Calculated properties

| formula | space group | case | functional | remark | result | expt. |
|---|---|---|---|---|---|---|
| ordered CoAl1.5Ga0.5 | Pn-3m, No. 224 | - | PBEsol | - | cell volume per atom 14.6 Å³/atom | - |
| Ca5Ga4P8Sr | C2, No. 5 | - | SCAN+rVV10 | doubtful: it includes the strain energy of another functional's geometry | E_mix (ref. Sr3Ga2P4 and Ca3Ga2P4, both C2/c) 17.07 meV/atom | - |
| ditungsten boride | I4/mcm, No. 140 | Hf replacing W, 1 in 16 | PBEsol | - | average DOS within approximately ±0.4 eV of the Fermi level 0.511 states/eV per atom | - |
| In2Zr(001) slab | I41/amd, No. 141 | 6.8 Å film | r2SCAN | - | E_vac − E_F 3.97 eV | - |
| La6Ru2Zn | C2/m | (010) surface, 5.2 Å film | HSE06 | - | average DOS within approximately ±0.2 eV of the Fermi level 0.711 states/eV per atom | - |
| barium titanate | P21/m, No. 11 | - | HSE06 | - | lattice parameter a 5.684 Å; length of lattice vector b 5.339 Å; c 6.710 Å; crystallographic density D_x 4.022 g/cc; ⟨d_NN⟩ 1.982 Å; β (conventional cell) 109.0 ° | BaTiO3 (phase not stated): density 6.017 g/cm³ (annealed commercial powder, X-ray diffraction) |
| Al7BSb8 | Imm2, No. 44 | - | LAK | - | harmonic mean of the directional hole effective masses 0.269 mₑ | - |
| AsGa3In2P4 | Imm2, No. 44 | - | PET-OMAD-S (machine-learned potential) | - | cell volume per atom 22.6 Å³/atom | - |
| strontium orthostannate | P42/ncm, No. 138 | Mn replacing Sn, 1 in 4 | HSE06 | doubtful: it includes the strain energy of another functional's geometry | substitutional energy -0.02 eV | - |
| LiO2RbZn | C2/m, No. 12 | - | PBEsol | - | harmonic mean of the directional hole effective masses 1.358 mₑ; Hill-averaged shear modulus G_H 30.67 GPa; E_Hill 78.77 GPa; Poisson's ratio ν_H in the Hill approximation 0.284; polycrystalline longitudinal sound velocity 4.662 km/s | - |
| PtNi2Cu3 | P-6m2 | (11-20) surface, 5.2 Å film | HSE06 | - | average DOS within approximately ±0.2 eV of the Fermi level 0.223 states/eV per atom; spin polarization near E_F -11.09 %; largest on-site spin moment 1.040 μB | - |
| cesium copper tribromide(100) slab | I4/mmm, No. 139 | 11.0 Å film | PBEsol | - | specific surface energy 0.13 J/m^2 | - |